First-principles data

CoSc₂Si₂ (space group C2/m), neutral scandium vacancy (6-fold site), 30-atom cell, from the pure elements
functional: rev-vdW-DF2
remark: doubtful: it includes the strain energy of another functional's geometry
E_form: 3.26 eV

Bi₂Sb₂S₃Te₃, neutral sulfur vacancy (next to 1 Bi and 2 Sb) in a sheet, 20-atom cell, from the pure elements
functional: r²SCAN
E_form: 1.31 eV

Cd₅SSeTe₃ (space group Cm), (010) facet, 8.9 Å film
functional: HISS
calculated band gap: 2.58 eV

Cu₃Ni₃Ti₂ (space group R32), (10-10) facet, 5.9 Å film
functional: SOGGA
remark: doubtful: it includes the strain energy of another functional's geometry
E_surf: 2.40 J/m²